First-principles data

At the RPBE level, Sn transport along the (10-12)/[1-210] symmetric tilt grain boundary in hexagonal close-packed Ru (remark: the same calculation in r2SCAN missed its lab check) shows an energy difference between substitutional Sn and the most stable state of Sn there of 0.00 eV and a ΔE(Sn_Ru–V_Ru) vs. the lowest-energy Sn configuration there of 0.88 eV.
According to DD-r²SCAN, the H-Cd pair (H_i–Cd_In) in indium phosphide (in its lowest form at each charge) has a P_min (q = 0), lowest principal value of the elastic dipole tensor Pij (P > 0 for expansion) of 4.4 eV, an intermediate eigenvalue of the elastic dipole tensor in charge state 0 (positive for lattice expansion) of 4.4 eV and a largest principal value of the elastic dipole tensor in charge state 0 (positive for lattice expansion) of 5.6 eV.
According to transition-state theory on PBEsol with r²SCAN+rVV10's prefactor, an isolated Mn adatom at the B-type step (triangular microfacet) on Os(0001) (remark: the same calculation in r2SCAN+rVV10 missed its lab check on barriers) has a rate constant k(25 °C) per path for terrace hops of 1e+08 s⁻¹, a rate constant k(100 °C) per path for terrace hops of 7.7e+08 s⁻¹, a rate constant k(250 °C) per path for terrace hops of 7.8e+09 s⁻¹ and a rate constant k(400 °C) per path for terrace hops of 2.8e+10 s⁻¹.
At the BEEF-vdW on rev-vdW-DF2 geometries level, an ordered monolayer of the phosphonic acid C11H25O3P (R-PO(OH)2 → RPO3H* + ½ H2, R = undecyl) on unmodified rhodium (111) (4.02 molecules per nm², 1 per cell) (remark: not checked against measurements) shows a SAM formation energy per molecule vs the unfunctionalized surface and gas-phase precursor (negative if exothermic) of -1.72 eV and a bare-surface work function Φ0 of 5.37 eV.
At the r2SCAN level, silica in No. 92 (α-cristobalite structure, in shear on (011) along [100], other stresses relaxed) (remark: past the first instability in r2SCAN) shows a volume strain εV under 49% applied shear strain of -15.6 %, a volume strain εV under 50.7% applied shear strain of -15.7 %, a volume strain εV under 52.5% applied shear strain of -15.6 % and a volume strain εV under 56% applied shear strain of -18.6 %.
According to r²SCAN on r²SCAN+rVV10 geometries, a freestanding (001)-oriented Hf0.5Zr0.5O2 thin film 6 cation layers thick, cut from the ferroelectric orthorhombic Pca2_1 phase (polar axis c, Hf and Zr in alternate planes, 1×2 cell, with 2 × (OH⁻ added on the positive face and H⁺ added on the negative face), doped with 1 Mg for Hf and 1 O vacancy per 53 Å² cell, dopants in the middle layers) (remark: not checked against measurements; the doped film is only metastable; includes a rearrangement of a face) has a magnesium dissolution energy (rock-salt MgO in, monoclinic HfO2 out) of 0.835 eV per Mg.
According to rev-vdW-DF2, adsorbed SiCl3 on the Si-terminated (10-12) surface of TaSi2 at a preadsorbed Si coverage of 7.9 atoms nm⁻² (1.53 nm² cell) (remark: this method missed its lab check on clean surfaces) has an E_form (ref. HCl(g), SiH4(g), H2(g)) of -2.99 eV and a coverage-induced change in adsorption energy from the clean surface (positive if weaker) of 0.31 eV.
According to PBEsol, amorphous Ni45Al30O25 (melt-quenched, begun with parallel moments) (remark: its elements have begun to separate, so it may depend on the cell's size; a learned potential made the glass) has a density d of 5.57 g cm⁻³.
At the r²SCAN+rVV10 level, the reaction Mg-O + HF → Mg-F + H-O of one molecule with one Mg-O bond in non-crystalline CaMgSi2O6 (at one 1.97 Å bond picked as typical, with the attacked Mg bonded to 4 O, and the leaving O to 1 Si and 2 Mg at angles of 112° and 125° to the bond) (remark: this method missed its lab check on reaction energies; a learned potential made the glass; other bonds change too; the search is unsure in glasses with a metal; the molecule falls apart with no barrier; the attacked bond doesn't fully break) shows a Gibbs energy of reaction ΔrG (25 °C, all partial pressures 1 bar) of 0.11 eV, a Gibbs energy of reaction ΔrG (400 °C, all partial pressures 1 bar) of 0.71 eV and a Gibbs energy of reaction ΔrG (900 °C, all partial pressures 1 bar) of 1.48 eV.
At the LAK on r²SCAN geometries level, a Ga atom (bonded to 4 O; 3.34 Å from the defect) at an O vacancy with one H 2.2 Å away (charge -1; as H on metal; the missing O was bonded to 2 Ga and 1 Zn; the metals nearest to the vacant site are Ga at 1.2 Å, Zn at 1.9 Å, Ga at 2.4 Å, Ga at 2.7 Å and Zn at 3.1 Å) in a-Ga-Zn-O (cation ratio Ga:Zn = 2:1) (remark: such values missed their lab check; a learned potential made the glass; metals trap two of the electrons) shows a NQCC C_Q for Ga-71 of 22.4 MHz.
According to PBE0-D3(BJ) on r²SCAN+rVV10 geometries, the reaction Se-Se + HCl → Se-Cl + H-Se of one molecule with one Se-Se bond in non-crystalline GeSe2 (at one 2.35 Å bond picked as typical, with the attacked Se bonded to 1 Se and 1 Ge, and the leaving Se to 1 Se and 1 Ge at an angle of 96° to the bond) (remark: a learned potential made the glass; the highest of 2 saddles; the attacked bond doesn't fully break) has a calculated electronic gap of the cell at k = 0 in the transition state (TS) of 2.56 eV.
At the HSE06 level, the vacancy-Ga pair (Va_O–Ga_Al) in α-alumina (in its lowest form at each charge) (remark: not checked against measurements) shows a lowest principal value of the force dipole tensor at defect charge q = +2, Fermi level at the top of the valence band (positive when it dilates the crystal) of 4.0 eV, an intermediate principal value of the elastic dipole tensor (positive = expansive) for charge state +2, Fermi level at the VBM of 5.3 eV and a P1 in the +2 charge state for EF = Ev (elastic dipole principal values ordered P1 ≥ P2 ≥ P3, positive for dilatation of the crystal) of 20.6 eV.
According to r2SCAN, a Ga atom (bonded to 5 O; 3.64 Å from the defect) at an O vacancy holding one H (charge +1; as H on metal; the missing O was bonded to 3 Ga; nearest metals Ga at 1.9 Å, Ga at 1.9 Å, Ga at 2.6 Å, In at 3.2 Å and Ga at 3.3 Å) in a-In-Ga-O (cation ratio In:Ga = 1:2) (remark: such values missed their lab check; a learned potential made the glass) has a NQCC C_Q for Ga-71 of -17.1 MHz and an electric-field-gradient (EFG) asymmetry η of 0.29.
According to LAK on r²SCAN geometries, a Ga atom (bonded to 4 O; 3.27 Å from the defect) at an O vacancy holding one H (charge +1; as H on metal; the missing O was bonded to 1 Ga and 3 Zn; nearest metals Zn at 1.6 Å, Ga at 2.3 Å, Zn at 2.5 Å, Ga at 3.0 Å and Zn at 3.2 Å) in amorphous In-Ga-Zn-O (In:Ga:Zn = 1:3:6) (remark: such values missed their lab check; a learned potential made the glass) has a NQCC C_Q for Ga-71 of 10.2 MHz.
According to r²SCAN+rVV10, a single V adatom on bare RuAl(110) (remark: this method missed its lab check on barriers; the program warned about an electronic state; functionals disagree on its spin; the slab's magnetism may be an artefact) has an adatom migration barrier for hopping in the most favourable direction of 0.997 eV and an Ed (hopping, second easiest direction) of 0.997 eV.
At the PBEsol on HSE06 geometries level, a substitutional Au dopant (Au_Ge) in germanium (at the measured lattice, charge -2, spin 1/2, about Cs symmetry, nucleus: Ge with 3 Ge at 2.41 to 2.46 Å and 1 Au at 2.42 Å, 3.89 Å from the atom with the most spin, mean of 2 alike) (remark: not a gapped ground state in this method; sensitive to the k-mesh; the isotropic part lacks core polarization) shows an isotropic ⁷³Ge hyperfine constant of -8.06 MHz and a uniaxial part (A∥ − A_iso)/2 of the Ge-73 hyperfine tensor of -1.51 MHz.
According to RPBE at r²SCAN's lattice, the N-N pair (N_O–N_O) in ferroelectric orthorhombic hafnium oxide (charge +4, at a 4-fold site of O, C1 symmetry, local vibrational mode: the only one, mainly a stretch of N-N) (remark: its lab check passed, but had no case like this) has a harmonic wavenumber ν̃ of 2098 cm^-1.
According to HSE06, the Ta-La pair (Ta_Hf–La_Zr) in HZO in No. 7 (polar orthorhombic phase, Hf and Zr in alternate (001) planes, charge -1, spin 1/2, about C1 symmetry, nucleus: Hf with 7 O at 2.05 to 2.26 Å, 3.83 Å from the atom with the most spin) (remark: hardly checked against measurements for such a metal; the isotropic part lacks core polarization) has an isotropic hyperfine coupling constant of ¹⁷⁷Hf of 3.64 MHz and an axial part (A∥ − A_iso)/2 of the ¹⁷⁷Hf hyperfine tensor of 0.41 MHz.
At the r²SCAN on HSE06 geometries level, the Sc-F pair (Sc_Si–F_C) in 4H-silicon carbide (4H polytype, charge +1, spin 1/2, on the hexagonal site of C and the quasi-cubic site of Si, about Cs symmetry, nucleus: Si with 3 C at 1.85 to 1.86 Å, with the most spin) (remark: the isotropic part lacks core polarization) shows a ²⁹Si isotropic hyperfine coupling constant of -247 MHz and an anisotropic part b of the silicon-29 hyperfine interaction (where A∥ = a + 2b) of -59.5 MHz.
At the RPBE//rev-vdW-DF2 level, Ta(CH3)(NH)Cl_ad on N-term. ε-TaN(10-11) (remark: the same calculation in rev-vdW-DF2 missed its lab check; some starts fell apart, so it may be short-lived) shows a formation energy relative to Ta(s), CH4(g), HCl(g), NH3(g) and H2(g) of -2.67 eV.
According to r2SCAN, P21/c-phase ZrO2 with 6.25% of the cation sites taken by Y and 3.12% of the anion sites taken by Cl (stress-free, one quasi-random Zr30Y2O62Cl2 cell) (remark: not checked against measurements) has an energy relative to the polar orthorhombic Pca2_1 phase of -53.4 meV per formula unit.
At the LAK on r²SCAN geometries level, an O atom (bonded to 1 Ga and 2 Zn; 3.84 Å from the defect) at an O vacancy (charge 0; the missing O was bonded to 2 Ga and 1 Zn; nearest metals Ga at 1.6 Å, Ga at 1.7 Å, Zn at 2.7 Å, Ga at 3.4 Å and Zn at 3.5 Å) in amorphous In-Ga-Zn-O (In:Ga:Zn = 2:3:1) (remark: such values missed their lab check; a learned potential made the glass) shows a ¹⁷O QCC (C_Q) of 4.17 MHz.
At the LC-ωPBE level, a C dangling bond (backed by three Si, a C adatom over a second-layer C) near the interface of SiO2 on the polar faces of 4H-SiC (0.5 Å into the amorphous SiO2 from interface 1, the Si face, (0001), of 4H-SiC against SiO2, total charge 0, reaction: among the atoms of C• + H2O, a step that breaks Si-C and O-H and forms C-H) (remark: one path at one site in one model; a more direct path may be much lower; not checked against measurements) shows a barrier height for the reverse reaction of 3.49 eV.
At the r²SCAN on r²SCAN+rVV10 geometries level, a C atom (bonded to 2 H, C and Al; one of 3 alike) of intact adsorbed AlEt3 on (111) face of TiN with NH filling all positions of the missing next nitrogen layer (coverage 1.08 per nm²) (remark: an idealized termination) shows a Bader effective charge of carbon in the ground state of -0.61 e and a highest minus lowest initial-state C 1s core-level shift (CLS) among like atoms of 0.09 eV.